Simulation summary

Compound & Case & Theory & Remark & Pair binding energy for C$_{\mathrm{O}}^{••••••}$ + Nb$_{\mathrm{Hf}}^{•}$ → (C$_{\mathrm{O}}$–Nb$_{\mathrm{Hf}}$)$^{•••••••}$ (positive if bound) [eV] \\
\hline
monoclinic hafnium dioxide & Nb-C pair (Nb$_{\mathrm{Hf}}$–C$_{\mathrm{O}}$) & DFT (r2SCAN) & C_O–Nb_Hf(+7) may not be converged; the host may rearrange around C_O(+6); C_O(+6) may not be converged & -1.06 \\